Calculations on Mn3Fe3PdNi (C2/m) with GGA-PBEsol yield a N(E) within ~0.4 eV of E_F of 1.104 states/eV per atom, a spin polarization around the Fermi energy of 15.36 % and a maximum site-projected spin moment of 2.872 μB.

Calculations on pentaniobium trisilicide (Nb5Si3) (I4/mcm) ((110) plane strained biaxially by -3.6%) with r2SCAN meta-GGA yield a N(E) within ~0.4 eV of E_F of 0.390 states/eV per atom, a strain energy of 58.09 meV atom⁻¹ and an average in-plane normal stress (+ tensile, − compressive) of -16.96 GPa.

Calculations on Co4RhVS8 (R3m) with GGA-PBEsol (remark: doubtful: the average over energy may be far from the value at the Fermi level itself, and can even change the other way) yield a N(E) within ~0.4 eV of E_F of 0.654 states/eV per atom.

Calculations on VCo3 (P6_3/mmc) ((0001) plane strained biaxially by +1.5%) with r2SCAN meta-GGA yield a N(E) within ~0.4 eV of E_F of 0.851 states/eV per atom, a strain energy of 8.819 meV atom⁻¹ and an average in-plane normal stress (+ tensile, − compressive) of 8.577 GPa.